ThCu3 (space group Pmmn) by DFT (r2SCAN) → mass density 9.89 g/cm3, formation energy with respect to competing phases 114 meV per atom, E_coh 4.46 eV atom⁻¹, Fermi-level density of states 0.42 per eV per atom
SrInAlTe4 (space group I222) by DFT (r2SCAN) → shear elastic modulus 15 GPa, elastic modulus 37 GPa
Gd2Os (space group P21/m) by r2SCAN+rVV10 → theoretical band gap 0.00 eV
Y4Te2Br3 (space group P-3m1) by optB86b-vdW → mass density 5.42 g/cm3, formation energy with respect to competing phases 158 meV per atom, Fermi-level density of states 0.65 per eV per atom